monoclinic hafnium oxide, nearest-neighbor Y_Hf–Cuᵢ pair, charge -1, spin 1/2, about C1 symmetry, nucleus: Hf with 7 O at 2.08 to 2.27 Å and 1 Cu at 2.70 Å, 2.7 Å from the atom with the most spin by PBEsol on HSE06 geometries (remark: hardly checked against measurements for such a metal; this charge is never the stable one; the orbital term is left out, and may be large; the isotropic part lacks core polarization) -> ¹⁷⁷Hf Fermi contact hyperfine interaction 1.22 MHz, dipolar ¹⁷⁷Hf hyperfine coupling constant T (A∥ = a_iso + 2T) 3.69 MHz